DFT results

compound  space group  system  functional  remark  result  expt.
Ge3TeSe8  R-3m  -  rVV10  -  lowest optical phonon at the zone centre (negative if imaginary) 49.08 cm⁻¹  -
half-Heusler LiMgAs  -  -  PET-OMAD-S (machine-learned potential)  -  formation energy -0.74 eV per atom  -
SrNiCu2  R3m  -  HSE06  without LO-TO splitting  highest zone-center phonon 236 cm⁻¹  -
Sc5Cr  Cmmm  -  HSE06  not the ground state; doubtful  volume 23.5 Å³ per atom  -
La2Al2TeSe3  Pm  cell parameters taken from La2Ga2TeSe3  r2SCAN  without LO-TO splitting  highest zone-center phonon 320 cm⁻¹  -
ZrS2  R-3m  -3% biaxial strain in the (0001) plane  LDA  -  calculated smallest direct gap 1.476 eV  -
CaZn2La  Fm-3m  -  r2SCAN  -  density 5.054 g/cm³; mean distance to the nearest neighbour 3.209 Å; lattice constant a 7.411 Å; mean distance from the Zn site to its 8 nearest neighbours 3.209 Å  -
Cu2GaAlO4  P-3m1  under 8 GPa  PBEsol  -  calculated smallest direct gap 2.338 eV  -
CdZnSeTe  Pmm2  +1% (001) biaxial strain  PET-MAD-S 1.6 (machine-learned potential)  -  volume 28.8 Å³ per atom  -
LiSr2AuO4  P4/mmm  -  PBEsol  -  volume 13.7 Å³ per atom  -
Ca2PdAu  Amm2  -  rev-vdW-DF2  -  formation energy -0.76 eV per atom  -
chalcopyrite silver thioaluminate  I-42d  -2% [001] uniaxial strain  PET-OMAD-S (machine-learned potential)  -  energy relative to the unstrained cell 0.855 meV/atom; uniaxial stress, positive in tension -0.609 GPa  -
V (vanadium metal)  Pm-3n  -  PBEsol  -  density of states within about 0.4 eV of the Fermi level 1.397 states/eV per atom; highest zone-centre vibration of the computed cell 321.1 cm⁻¹  -
VSe2 (vanadium(IV) selenide)  R-3m  cell parameters taken from TaSe2  rVV10  -  magnetic moment 0.34 μB per atom  -
δ-tungsten mononitride  P-6m2  shear strain of +1.5% between the [0001] and [1-100] directions  PBEsol  without LO-TO splitting  highest zone-center phonon 502 cm⁻¹  -
InAlPAs  R3m  -0.5% (0001) biaxial strain  MS2  -  energy relative to the unstrained cell 0.617 meV/atom; mean in-plane stress, positive in tension -0.817 GPa  -
B6As (boron subarsenide)  R-3m  -  PBEsol  -  mean lattice thermal conductivity at 300 K 131.0 W/(m K); lattice thermal conductivity across the c axis at 300 K 140.4 W/(m K); lattice thermal conductivity along the c axis at 300 K 112.1 W/(m K); mean lattice thermal conductivity at 300 K with a single isotope of each element 141.1 W/(m K)  thermal conductivity 1.2 W/(cm K) (boron carbide type, rhombohedral, 300 K, crystal orientation not reported), thermal conductivity 1.2 W/(cm K), or 120 W/(m K) (single crystal, 298 K), thermal conductivity 1.2 W/(cm K), or 120 W/(m K) (rhombohedral)
Sn6Si3Ge  R3m  -  r2SCAN  -  lattice constant a 4.347 Å; lattice constant c 53.29 Å; density 4.965 g/cm³; mean distance to the nearest neighbour 2.591 Å; shortest distance from Si to its first shell of neighbours 2.406 Å; longest distance from Si to its first shell of neighbours 2.644 Å  -
Bi2Sn3P6  R3m  -  r2SCAN  -  formation energy 0.10 eV per atom  -
HfTiCN  R3m  at 7.5 GPa  r2SCAN+rVV10  -  volume 10.6 Å³ per atom  -
WAl5  R32  -  MACE-MPA-0 (machine-learned potential)  -  volume 15.1 Å³ per atom  -
MoN (molybdenum mononitride)  P63/mmc  -1.2% (10-10) biaxial strain  PBEsol  -  density of states within about 0.2 eV of the Fermi level 0.373 states/eV per atom; energy relative to the unstrained cell 7.306 meV/atom; mean in-plane stress, positive in tension -9.956 GPa  -
carobbiite (potassium fluoride)  -  -  PBEsol  -  calculated band gap 6.13 eV  band gap 10.7 eV (rocksalt)
Rb2NaInF6  I4/m  +3.6% biaxial strain in the (110) plane  BLYP+D3(BJ)  -  calculated band gap 4.93 eV  -